r2SCAN predicts that K2S6Tc3 in C2/c has an energy separation ΔE to the next valence band of 0.02 eV.

r²SCAN+rVV10 predicts that CuKP2Se5 in P21/c has an energy separation ΔE to the next valence band of 0.00 eV.

r2SCAN predicts that FeMnNbSi in F-43m has an energy separation ΔE to the next valence band of 0.00 eV.

r²SCAN+rVV10 predicts that KNa2SbBr6 in R3 has an energy separation ΔE to the next valence band of 0.71 eV.

r2SCAN predicts that Bi2WO6 in Pca21 has an energy separation ΔE to the next valence band of 0.00 eV.

r2SCAN gives Ga2MgN4Sn in I-42m an energy separation ΔE to the next valence band of 0.00 eV.

r²SCAN+rVV10 predicts that C8H7BrN2 in P21/c has an energy separation ΔE to the next valence band of 0.00 eV.

r²SCAN+rVV10 gives I3NaSr in P-6 an energy separation ΔE to the next valence band of 0.00 eV.